{"compound": "the reaction SiH3CH3* → CH3* + SiH3* on Si-terminated PtSi(011) (axes b < a < c) precovered with 5.1 F per nm²", "system": "1.58 nm² cell", "method": "harmonic transition-state theory on r²SCAN+rVV10//rev-vdW-DF2", "remark": "the same calculation in rev-vdW-DF2 missed its lab check on clean surfaces' barriers", "log10 of the reaction probability per collision from the gas (300 °C, if the layer doesn't block it)": -19.7}
{"compound": "decomposition of surface-bound MoO2F2 to surface-bound MoO2F and F on Mo(110) with 23.2 coadsorbed B atoms per nm²", "system": "1.12 nm² cell", "method": "harmonic transition-state theory on r²SCAN+rVV10//rev-vdW-DF2", "remark": "the same calculation in rev-vdW-DF2 missed its lab check on clean surfaces' barriers; the barrier may be far too high, as the path may not begin at the reactant's lowest pose; the barrier may be far too high, as the top wasn't joined to the reactant; no saddle, as the path falls straight to the products; may be too fast, as any rise to the separated fragments isn't counted", "log10 of the forward rate constant in s⁻¹ (200 °C)": 8.7, "log10 of the forward rate constant in s⁻¹ (300 °C)": 9.4, "log10 of the reaction probability per collision from the gas (300 °C)": 0.0}
{"compound": "pristine MgO(100)", "system": "ordered monolayer of the alcohol C12H26O (R-OH → RO* + H*, R = dodecyl, H* on a surface anion), 4.55 molecules per nm², 2 per cell", "method": "BEEF-vdW on rev-vdW-DF2 geometries", "remark": "not checked against measurements; protons moved, so the layer isn't quite the equation's product", "reaction energy per molecule (from the uncoated surface and the gas, negative if favourable) [eV]": -1.31}
{"compound": "low-cristobalite SiO2(101) (single-silanol coverage: 4.9 nm⁻²)", "system": "band of the bend of CH bonded to two C and Hf (mixed with the bend of OH bonded to Si; skeletal bend at CH bonded to two C and Hf; the 5th highest in wavenumber of 5 such; 9 modes per cell) at the reacting site after the step O-Hf(C5H5)2Cl* + H2O → O-Hf(C5H5)2(OH)* + HCl (earlier: HfCp2Cl2 binds at O-H and loses Cl as HCl), 1.6 nm² cell", "method": "DFT (PBEsol)", "remark": "not checked against measurements; another conformer than in r2SCAN+rVV10; the product may have lower forms", "infrared intensity (per cell, field normal to the surface) [km/mol]": 99}
{"compound": "Ni2Al3", "space_group": "P-3m1, No. 164", "system": "Au replacing Ni (AuNi), rich limits set by the pure elements or spontaneous vacancies, ignoring other compounds", "method": "PBEsol on r²SCAN geometries", "remark": "not checked against measurements", "solution energy (Ni-rich, Au from bulk Au) [eV]": 0.68, "solution energy (Al-rich, Au from bulk Au) [eV]": -0.87}
{"compound": "parallel bilayer of CdI2-type ZnCl2 on GaS sliding from AbbA BcA to AbbA CaB stacking", "system": "sites lettered from the bottom, anions in capitals, strained to a common lattice", "method": "DFT (LDA)", "remark": "not checked against measurements; the LDA lacks long-range dispersion", "interlayer binding energy (in AbbA BcA stacking) [meV/Å²]": 7.53}
{"compound": "reaction Rh(MeCp)(chd)* → Rh(MeCp)* + chd* on Rh(211)", "system": "chd: 1,3-cyclohexadiene", "method": "RPBE//rev-vdW-DF2", "remark": "an adsorbate's ring lies on the surface, and has nearly left its metal; DFT didn't follow the whole path", "activation barrier from the adsorbed reactant [eV]": 0.03}
{"compound": "bare θ-TaN(0001), ending in Ta", "system": "ordered monolayer of the thiol C6H6S (R-SH → RS* + ½ H2, R = phenyl), 3.36 molecules per nm², 1 per cell", "method": "optB88-vdW on rev-vdW-DF2 geometries", "remark": "not checked against measurements; noisy by about 0.05 eV", "work function of the uncoated surface [eV]": 5.26}
{"compound": "surface-hydroxylated bixbyite-structured Y2O3(111) bearing 3.1 bridge-bonded OH per nm²", "system": "C atom (in C2H5O; bonded to 3 H and C) of reacted EtOH (split into C2H5O (on Y) and H (on O)), coverage 0.52 per nm²", "method": "r²SCAN on r²SCAN+rVV10 geometries", "remark": "other products may be lower", "Bader charge of C (ground state) [e]": -0.03, "Bader charge of C (with the core hole, counting its charge) [e]": -1.09, "adsorbate's gain of Bader electrons with the core hole (which overstates the charge transfer)": 0.14}
{"compound": "amorphous multicomponent oxide with In, Ga and Zn cations in a mole ratio of 3:1:1", "system": "O atom (neighbours In at 2.09 Å (which has 6 O), In at 2.21 Å (5 O), In at 2.22 Å (6 O), Zn at 2.37 Å (5 O); 2.62 Å from the defect) at an O vacancy with one H 2.2 Å away (charge -1; as H on metal; the missing O was bonded to 2 In and 1 Zn; the metals nearest to the vacant site are In at 1.6 Å, Zn at 1.7 Å, In at 2.4 Å, Ga at 3.3 Å and In at 3.5 Å)", "method": "DFT (r2SCAN)", "remark": "not checked against measurements; a learned potential made the glass; it may ionize in a larger cell; metals trap two of the electrons, and in HSE06 such forms are almost never as stable as charge +1; without the cell's charged background, about 0.2 eV higher per unit of positive charge; with the core hole its sign may differ", "initial-state O 1s binding-energy shift (relative to its element's mean in the defect-free film) [eV]": -0.37, "initial-state O 1s binding-energy shift (relative to the same atom without the defect) [eV]": -0.34}
{"compound": "wurtzite AlN", "space_group": "P63mc", "system": "C on N's site next to Ca on Al's site, in its lowest form at each charge", "method": "DFT (r2SCAN)", "remark": "not checked against measurements", "relaxation volume (charge 0) [Å³]": 14.6, "slope of the formation energy with tensile biaxial strain in the (001) plane (charge 0) [meV/%]": -311, "slope of the formation energy with tensile strain under uniaxial stress along [100] (charge 0, minimum over orientations) [meV/%]": -143, "slope of the formation energy with tensile strain under uniaxial stress along [100] (charge 0, maximum over orientations) [meV/%]": -95}
{"compound": "fluorinated hexagonal (wurtzite) ZnO(10-10) with a surface F density of 11.9 nm⁻²", "system": "surface Zn atom (bonded to 2 F and 3 O; 1.3 Å below the adsorbate-free surface's top heavy atom) beside reacted XeF2 (split into FXe (on O) and F (on Zn)), coverage 0.75 per nm²", "method": "r²SCAN+rVV10", "remark": "the surface is metastable, as it has a lower form; other products may be lower", "bond length Zn-F [Å]": 1.96, "shortest bond length Zn-O [Å]": 2.11, "longest bond length Zn-O [Å]": 2.25}
{"compound": "amorphous HfF4", "system": "ligand transfer F* + TiCl4 → Cl* + TiFCl3, which hands Cl to a top Hf atom (originally bonded to 6 F), 1.39 nm² cell", "method": "ωB97M-V//r²SCAN+rVV10", "remark": "r2SCAN+rVV10 missed its lab check on barriers; a higher saddle may lie on the way; a lower path may exist; one site of one small amorphous model", "activation barrier (from the adsorbed state) [eV]": 0.10, "transition-state energy (relative to the separated reactants) [eV]": -0.78, "reverse barrier (from the adsorbed products) [eV]": 0.07}
{"compound": "silicon (110), monolayer hydrogen-terminated (one H per top Si atom), after 9.6 H per nm² are replaced by iodine", "system": "removal of one surface atom as SiI2(g), 1.25 nm² cell", "method": "RPBE//r²SCAN+rVV10", "remark": "not checked against measurements; a rebuilt layer, which a real surface needn't reach; an upper bound", "removal energy (at the easiest site found, with any ligands taken from the surface) [eV]": 0.83}
{"compound": "diamond-structure Si (Fd-3m) in which S replaces 1.56% of the atoms (N_S = 7.7×10²⁰ cm⁻³)", "system": "periodic array of neutral dopants, at the undoped r2SCAN lattice, no spin-orbit coupling", "method": "TASK on r²SCAN geometries", "remark": "not checked against measurements", "calculated band gap of the undoped host [eV]": 1.024}
{"compound": "the reaction Hf(MeCp)(NH2)* + H* → Hf(NH2)* + MeCpH* on Hf/N-terminated HfN(100)", "system": "MeCpH: 1-methylcyclopentadiene", "method": "RPBE//rev-vdW-DF2", "remark": "only an estimate, as no saddle converged", "activation barrier from the separately adsorbed reactants [eV]": 3.22}
{"compound": "amorphous InGaZnO4 cooled from the melt at 3 K/ps", "system": "In atom (neighbours O at 2.08, 2.11, 2.11, 2.16, 2.23 and 2.35 Å; nearest metal In at 3.20 Å; 3.78 Å from the defect) at an O vacancy holding one H (charge 0; as H on metal; the missing O was bonded to 1 In and 2 Ga; nearest metals Ga at 1.8 Å, Ga at 2.2 Å, In at 2.4 Å, In at 3.2 Å and In at 3.7 Å)", "method": "HSE06 on r²SCAN geometries", "remark": "not checked against measurements; a learned potential made the glass; it may ionize in a larger cell; this method's Ga and In couplings were 30 to 70% too small in two measured radicals; the isotropic part lacks core polarization; this form is never the stable one in HSE06", "isotropic ¹¹⁵In hyperfine coupling [MHz]": 71.5, "principal ¹¹⁵In hyperfine value (smallest in size) [MHz]": 70.3, "principal ¹¹⁵In hyperfine value (middle in size) [MHz]": 70.4, "principal ¹¹⁵In hyperfine value (largest in size) [MHz]": 73.6}
{"compound": "(2×2)-O/Ru(0001) (0.25 ML, hcp hollow)", "system": "C atom (bonded to 3 H and N; C-N 1.46 Å) of intact adsorbed Hf(NEtMe)4, coverage 0.57 per nm²", "method": "r²SCAN ΔSCF on r²SCAN+rVV10 geometries", "remark": "not checked against measurements", "initial-state part of the C 1s shift (relative to C bonded to 3 H and N in gaseous Hf(NEtMe)4, a mean over 4 such atoms, after adding the adsorbate-free surface's work function) [eV]": 1.92}
{"compound": "Al/Re(0001) (single adatom, B step, triangular microfacet)", "method": "r²SCAN+rVV10", "remark": "this method missed its lab check on metal adatoms", "adsorption energy at the step's foot, from the free atom (negative if bound) [eV]": -4.747}
{"compound": "metathesis reaction WOF4 + SiCl4 → WOClF3 + SiCl3F in the gas phase", "method": "ωB97X-D3(BJ)", "W-F distance (reacting bond in the first reactant) [Å]": 1.85, "W-F Mayer bond order (reacting bond in the first reactant)": 1.02, "Hirshfeld charge on the W in the first reactant [e]": 1.01, "Si-Cl distance (reacting bond in the second reactant) [Å]": 2.02, "Si-Cl Mayer bond order (reacting bond in the second reactant)": 1.25, "Hirshfeld charge on the Si in the second reactant [e]": 0.34}
{"compound": "SiF4 adsorbed at the bare (001) face of monoclinic HfO2", "system": "coverage 0.95 per nm², intact", "method": "r²SCAN+rVV10", "remark": "not checked against measurements; the surface is metastable, as it has a lower form; at best metastable, as a reacted form is lower in r2SCAN+rVV10; a bond of the surface opens", "adsorption energy (negative if bound) [eV]": -2.62}
{"compound": "amorphous GaZnO_x (Ga/Zn = 1/2)", "system": "O atom (neighbours Ga at 1.86 Å (which has 4 O), Zn at 1.88 Å (4 O), Zn at 2.00 Å (4 O)), defect-free, quenched sample 2, 1 eV broadening, energy scale calibrated to ZnO's measured peak", "method": "LAK with a full core hole on r²SCAN geometries", "remark": "such values missed their lab check; a learned potential made the glass", "onset of the O K-edge absorption (where the cross-section reaches 0.25 Mb) [eV]": 532.00, "centroid of the O K-edge absorption (over 528 to 548 eV) [eV]": 538.52, "peak energy of the O K-edge absorption (1st of 2 peaks) [eV]": 536.0, "peak energy of the O K-edge absorption (2nd of 2 peaks) [eV]": 543.5}
{"compound": "Al", "space_group": "Fm-3m", "system": "free-standing 0.69 nm thick (111) film, 3 atomic layers, with 7.3 Cl atoms/nm² adsorbed in an ordered layer on the top face, 300 K, current along [10-1]", "method": "RPBE on rescaled r²SCAN geometries", "remark": "not checked against measurements; partly reconstructed from the ideal cut; the adsorbed atoms are so close that they probably repel and overlap", "ratio to the clean film's ballistic conductance (along the same crystal direction)": 1.13}
{"compound": "zinc-blende carborundum", "system": "C–B defect pair (CSi–BSi), 3C polytype, charge 0, spin 1/2, about Cs symmetry, nucleus: B with 3 C at 1.64 Å, part of the defect, 2.61 Å from the atom with the most spin", "method": "r²SCAN on HSE06 geometries", "quadrupole coupling eQVzz/h of ¹¹B [MHz]": 3.98, "net spin on the atom (in its Voronoi cell) [electrons]": 0.022}